Simulation summary

Compound; Space group; Case; Method; Remark; Result
gaseous NbO2F⁻; -; doublet, anion of: fluorodioxoniobium; ωB97X-D3(BJ); -; "Hirshfeld atomic charge of Nb 0.51 e; Hirshfeld charge per O atom -0.57 e; Hirshfeld atomic charge of F -0.38 e; Hirshfeld spin population ρ_spin(Nb) 0.98; integrated spin density on each O atom (Hirshfeld partitioning) 0.01; Hirshfeld spin population ρ_spin(F) 0.01"
monoclinic HfO2; -; boron interstitial defect, charge 0, spin 1/2, about C1 symmetry, nucleus: O with 3 Hf at 2.01 to 2.11 Å, 2.63 Å from the atom with the most spin; PBEsol on HSE06 geometries; this charge is never the stable one; "isotropic hyperfine parameter a for ¹⁷O -12.3 MHz; uniaxial hyperfine constant b of the oxygen-17 nucleus (A∥ = a + 2b) -3.08 MHz; oxygen-17 quadrupole coupling constant (QCC) 0.69 MHz; spin density integrated over the atom's Voronoi cell 0.026 electrons"
Si; Fd-3m; ordered alloy with C on 1 of 16 Si sites, neutral Si15C cell of symmetry F-43m, in tension along [111], other stresses relaxed; DFT-r2SCAN; the structure may change to another form before the highest stress; "ε_trans (⊥ load, ⊥ [1-10]) at ε_axial = +10.6% -1.4 %; ε_trans (⊥ load, ⊥ [1-10]) at ε_axial = +11.2% -1.4 %; ε_trans (⊥ load, ⊥ [1-10]) at ε_axial = +12.5% -1.6 %; ε_trans (⊥ load, ⊥ [1-10]) at ε_axial = +15% -1.6 %; ε_trans (⊥ load, ⊥ [1-10]) at ε_axial = +17.5% -1.7 %; ε_trans (⊥ load, ⊥ [1-10]) at ε_axial = +18.8% -1.7 %"
α-Al2O3; -; substitutional iridium on the aluminum site, μ_tot(q = -1) = 1 μB, μ_tot(q = -2) = 2 μB; HISS; "one charge is never the lowest (negative U); the spin is unsure; this method missed its lab check"; "(−/2−) double acceptor level above the valence band 7.82 eV; (−/2−) double acceptor level below the conduction band 1.63 eV"
alpha-quartz SiO2; P3221; substitutional cerium on the silicon site, each chemical potential set to the energy per atom of the pure element; r2SCAN with HSE06 band edges; "not converged with the cell's size; not checked against measurements"; "defect formation energy at mid-gap 0.56 eV; most stable charge state with the Fermi level at midgap 0.00 e"
cation-codoped polar orthorhombic HfO2 containing In (6.25% of cation sites) and Ta (6.25% of cation sites); -; zero stress, single Hf28In2Ta2O64 SQS, lowest-energy unconstrained switching path found, 32 f.u. reversed; DFT-PBEsol; not checked against measurements; polarization switching barrier 57.0 meV per formula unit
nitrogen substituting for oxygen in amorphous indium zinc oxide with In:Zn = 1:1; -; EF = EC, referenced to ½N2 and ½O2, O site with neighbors Zn (1.93 Å), Zn (1.95 Å), In (2.05 Å) and Zn (2.18 Å) in the pristine host; DFT-r2SCAN; "a learned potential made the glass; not checked against measurements, and a related check on crystals missed; one site in one model"; formation energy at charge +1 5.11 eV
CHCCHCCH(ads) → CHCCH(ads) + CHC(ads) on PtSi(011) with Si termination, axes b < a < c; -; -; harmonic transition-state theory on RPBE//rev-vdW-DF2; a much lower path may exist; "lg(k_fwd/s⁻¹) at 200 °C -7.9; lg(k_fwd/s⁻¹) at 300 °C -4.1; lg(k_fwd/s⁻¹) at 400 °C -1.4; log10 of the reverse rate constant in s⁻¹ at 300 °C, per site at unit coverages -4.9"
Co; P63/mmc; freestanding 1.78 nm thick membrane with (0001) surface orientation, made, number of atomic layers: 9, T: 300 K, transport axis: [1-100]; DFT-PBEsol; not checked against measurements; "ballistic conductance normalised to width 26.2 G₀/nm; ballistic conductance per unit area 1.14 ×10¹⁵ S/m²; ballistic conductance per unit area relative to bulk 1.05; bulk-normalized conductivity (CRTA, same τ as bulk) 1.07; G↑/(G↑ + G↓) in the ballistic limit (↑ = majority spin) 42 %"
the aqueous cleavage of the Ge-Si bond of Ge(OH)3-SiH3 (a cluster model of SiGe) by OH⁻; -; 3 further explicit waters, etchant at 1 mol/L, associative path; ωB97M-V/C-PCM//B3LYP-D4; this method missed its lab check; "ΔG of the reactant complex vs. separated reactants (25 °C) 0.0 kJ mol⁻¹; first transition-state free energy referenced to the reactants at infinite separation (germanium–oxygen bond formation, 25 °C) 17.8 kJ mol⁻¹; free-energy difference at 25 °C (first intermediate, an adduct, minus separated reactants) 1.7 kJ mol⁻¹; free energy of the second transition state (Ge–Si bond breaking) relative to the isolated reactants at 25 °C 60.2 kJ mol⁻¹; ΔG(separated reactants → Int2) at 25 °C, with the bond cleaved and a new substituent on the central atom 62.6 kJ mol⁻¹; free energy of the H-transfer transition state TS3 relative to the isolated reactants at 25 °C 70.6 kJ mol⁻¹"
the aqueous equilibrium [NiCl3(H2O)3]⁻ + Cl⁻ ⇌ [NiCl4(H2O)2]²⁻ + H2O; -; -; r2SCAN-D4/SMD//B3LYP-D4 with no outer waters; "the same calculation in ωB97M-V/SMD missed its lab check; the method's mean absolute error on like measurements is 8.8 log units; a species may have a lower form"; log K for binding at 25 °C -0.7
amorphous InGaZnO4; -; interstitial H (charge -1); DFT-r2SCAN; "not checked against measurements; a learned potential made the glass; without the cell's charged background, about 0.2 eV higher per unit of positive charge; with the core hole its sign may differ; some sites aren't minima in HSE06; some sites include a lasting rearrangement of the glass; most sites probably have a lower form"; "initial-state O 1s binding energy shift (averaged over O atoms within 4 Å of the defect, relative to the same atoms in the defect-free structure, mean of 63 sites) -0.12 eV; initial-state O 1s ⟨EB(with defect) − EB(without defect)⟩ over the same O atoms within 4 Å of the defect (minimum of 63 sites) -0.26 eV; highest of 63 per-site averages of the initial-state O 1s XPS binding energy shift for oxygen within 4 Å of the defect, with respect to the same atoms in its absence 0.19 eV"
free pair of neutral hydrogen and magnesium atoms; -; collision: head-on, energy: CM frame, electronic state: lowest found; scalar-relativistic MP2; not checked against measurements; r_min(E = 1000 eV) 0.0998 Å
a shorted capacitor of wurtzite Al0.67Sc0.33N (0001) between N-ended TiN(111) electrodes; -; 8 cation planes thick, ordered alloy with zigzag chains of the rarer cation, rock-salt TiN strained to fit the film, abrupt single-domain model; LDA on r2SCAN+rVV10 geometries; "the same calculation in r2SCAN+rVV10 missed its lab check; the electrode is strained by up to 5.6%; includes any change in the interface's bonding"; change in electron Schottky barrier height on polarization reversal (P away from minus toward the electrode) -0.01 eV
rock salt AlN with compensating vacancies on 4.17% of the cation sites and compensating vacancies on 4.17% of the N sites; -; stress-free, Al46N46 cell; DFT (LDA); -; lattice parameter a 4.023 Å
the gas-phase dissociative ionization e⁻ + InMe(dmp) → In(dmp) + CH3⁺ + 2 e⁻; -; dmp: 3-dimethylaminopropyl; r2SCAN-D4//ωB97X-D3(BJ); not checked against measurements; minimum energy thermochemically required for the reaction at 0 K 11.36 eV
Ir(111), with a quarter layer of O in fcc hollows (2×2); -; "surface Ir atom (bonded to 9 Ir, and to C of the adsorbate; 1.1 Å below the adsorbate-free surface's top heavy atom) beside intact adsorbed CoCp(CO)2, coverage 0.98 per nm²"; r2SCAN on r2SCAN+rVV10 geometries; "partly dissociated, with a bond stretched by over 18%; at best metastable, as a reacted form is lower; a bond of the surface opens"; "ground-state q_Bader(Ir) 0.07 e; final-state partial charge on Ir from Bader analysis, including the charge of the core hole -0.10 e"
the gas-phase reaction Al(CF3)Cl2 → AlCl2 + CF3; -; -; a collision-limit estimate on CCSD(T)//PBE0-D3(BJ); not checked against measurements; "log₁₀ of the upper-bound high-pressure-limit rate coefficient in s⁻¹ at 200 °C -16.8; log₁₀ of the upper-bound high-pressure-limit rate coefficient in s⁻¹ at 300 °C -10.7; log₁₀ of the upper-bound high-pressure-limit rate coefficient in s⁻¹ at 400 °C -6.4"
the reaction 6 Zn(C2H5)2(g) + 2 MoOF4(g) → Mo(s) + MoO2F2(g) + 6 Zn(C2H5)F(g) + 3 C2H4(g) + 3 C2H6(g); -; -; ωB97M-V with measured sublimation enthalpies; this method missed its lab check; reaction enthalpy ΔH at T = 298 K -2.51 eV
ZrSi2; Cmcm; hydrogen interstitial defect; DFT-r2SCAN; -; "defect relaxation volume (216-site supercell) 3.1 Å³; minimum interatomic distance between the defect atom and Si 1.65 Å; Q_Bader(H), defect atom -0.69 e"
freestanding (011)-oriented Hf0.5Zr0.5O2 thin film 8 cation layers thick, cut from the ferroelectric orthorhombic Pca2_1 phase; -; [001] polar axis, Hf and Zr on alternating atomic planes, H2O adsorbed on both surfaces at 3 per 37 Å² each; r2SCAN+rVV10; not checked against measurements; "average cation–OH bond length for 3-fold coordinated OH on the positive polar surface 2.26 Å; average Bader charge of OH coordinated to 3 cations on the positively polarized surface -0.69 e; mean bond distance of H2O with 1 neighboring cation at the surface with positive polarization charge 2.25 Å; mean q_Bader of H2O bound to 1 cation (P+ surface) 0.00 e"
bulk CoCl2 crystal; R-3m; etch reaction CoCl2(s) + CH3OH(g) → CoCl(OCH3)(g) + HCl(g); r2SCAN+rVV10; -; total reaction energy per atom removed 2.93 eV
clean RuAl(110); -; "C atom (bonded to H and 2 C, and to Ru of the surface; one of 4 alike) of intact adsorbed benzotriazole, adsorbed at an areal density of 1.00/nm²"; r2SCAN on r2SCAN+rVV10 geometries; -; "ground-state q_Bader(C) -0.13 e; final-state partial charge on C from Bader analysis, including the charge of the core hole -1.19 e; adsorbate Bader electron gain in the core-hole state (overstates charge transfer) 0.82; spread of the C 1s initial-state shifts across like atoms (highest minus lowest) 0.24 eV"
GeO2 (amorphous); -; reaction Ge-O + H2 → Ge-H + H-O of one molecule with one Ge-O bond, at one typical 1.76 Å bond of the attacked GeO4 unit, leaving O shared by 2 Ge with a bond angle of 126°, molecule adjacent prior to reaction; r2SCAN+rVV10; a learned potential made the glass; "d(Ge–O) between the attacked and leaving atoms 1.76 Å; distance of the molecule's attacking hydrogen atom from the attacked germanium atom 4.42 Å; H(attacking)–H(transferred) distance 0.75 Å; separation between the departing oxygen and the hydrogen being transferred 3.86 Å"
rhombohedral GeTe; -; nickel interstitial defect; r2SCAN+rVV10; -; Bader charge of the Ni atom in charge state 0 -0.09 e
the reactant complex of the gas-phase oxidative addition Rh(C2H4)(acac) + Si2H6 → Rh(C2H4)(SiH3)2(acac); -; "singlet; acac: acetylacetonate"; ωB97X-D3(BJ); -; "distance between the two Si atoms of the breaking bond 2.33 Å; Mayer bond order of the breaking Si–Si bond 0.92; Rh–Si distance for the shorter bond formed in the reaction 2.30 Å; Rh–Si bond order (Mayer) for the shorter of the bonds formed in the reaction 0.76; Rh–Si distance for the longer bond formed in the reaction 3.28 Å; bond order from Mayer analysis of the longer Rh–Si bond formed on going from reactants to products 0.08"
Cu_Mo defect at a depth of 2.3 Å in Mo/Si-terminated tetragonal MoSi2(110); -; -; RPBE on rescaled rev-vdW-DF2 geometries; the same calculation in rev-vdW-DF2 missed its lab check on pure metals; "Cu_Mo defect formation energy with chemical potentials from solid Cu and solid Mo 2.94 eV; energy change on moving the impurity to this site from an equivalent site 4.6 Å below the surface -0.17 eV"
In-Ga-O in the amorphous phase (In:Ga at. ratio 1:1); -; "Ga atom (bonded to 4 O; 3.25 Å from the defect) at an O vacancy (charge +2; the missing O was bonded to 3 In; nearest metals In at 1.9 Å, In at 2.3 Å, In at 2.4 Å, In at 3.1 Å and Ga at 3.2 Å)"; DFT-r2SCAN; "such values missed their lab check; a learned potential made the glass"; "⁷¹Ga quadrupolar coupling constant C_Q -14.7 MHz; EFG asymmetry parameter η 0.32"
zircon (ZrSiO4); -; vacancy on the oxygen sublattice, charge +2, atom: O with 2 Si at 1.65 to 1.75 Å and 1 Zr at 2.33 Å, 4.2 Å from the defect; r2SCAN ΔSCF; such values missed their lab check; "EB(O 1s) − EB(O 1s, perfect crystal) 1.79 eV; initial-state component of the oxygen 1s XPS chemical shift, referenced to the defect-free host 1.53 eV; ΔEB(O 1s) due to final-state effects (vs. the pristine host) 0.26 eV"
gas-phase reaction SiCl3OCH(CH2N(CH3)2)(CH3) → CH3CHCHN(CH3)CH3 + SiCl3OH; -; -; RPBE//PBE0-D3(BJ); the same calculation in ωB97M-V missed its lab check on main-group barriers; single-step activation enthalpy at 298 K 172.3 kJ mol⁻¹
the reaction CH3C(O)O* → CH3CO* + O* on Rh(111); -; -; harmonic transition-state theory on optB88-vdW//rev-vdW-DF2; the same calculation in rev-vdW-DF2 missed its lab check on barriers; "lg(k_fwd/s⁻¹) at 200 °C 0.4; lg(k_fwd/s⁻¹) at 300 °C 2.4; lg(k_fwd/s⁻¹) at 400 °C 3.8; log10 of the reverse rate constant in s⁻¹ at 300 °C, per site at unit coverages 4.4"
wurtzite GaN; -; titanium interstitial defect, charge +2, spin 1, about C3v symmetry, nucleus: Ga with 4 N at 1.82 to 2.12 Å and 1 Ti at 2.34 Å, 2.34 Å from the atom with the most spin, mean of 3 alike; DFT-HSE06; the isotropic part lacks core polarization; "⁶⁹Ga principal hyperfine coupling constant (smallest in magnitude) 20.9 MHz; gallium-69 hyperfine parameter along the principal axis of second-strongest coupling 23.0 MHz; ⁶⁹Ga A-tensor eigenvalue of largest magnitude 45.5 MHz"